Simulation summary

Calculations on K2Nd2PaSe6 (space group C2/m) with r2SCAN+rVV10 yield a hole mass (at 2° from a) of 36 m_e.
Calculations on VF3 (space group I41/a) with r2SCAN+U yield a hole mass (in the ab plane) of 5.9 m_e and a hole mass (along c) of 5.2 m_e.
Calculations on RbKTi4(PO4)6 (space group R-3) with r2SCAN yield a hole mass (in the ab plane) of 3.6 m_e and a hole mass (along c) of 14 m_e.
Calculations on Rb3AgMn2Br8 (space group P-3m1) with r2SCAN+U+rVV10 yield a hole mass (in the ab plane) of 1.3 m_e and a hole mass (along c) of 25 m_e.